SevenNet-l3i5 (machine-learned potential) predicts that NaCuAl₂O₄ (P-6m2, No. 187) has a volume per atom of 10.8 A^3/atom.